DFT results

bare RuO<sub>2</sub>(110) surface, reaction SiMe3(NMe2) → SiMe3* + NMe2* (dissociative adsorption), 1.18 nm² cell by r2SCAN+rVV10 (remark: r2SCAN+rVV10's magnetism here may be an artefact) => zero-point correction to the activation barrier (from the adsorbed state) -0.02 eV, zero-point correction to the transition-state energy (relative to the separated reactants) -0.03 eV, zero-point correction to the adsorption energy before reaction 0.00 eV, zero-point correction to the reaction energy (from the separated reactants to the product) 0.03 eV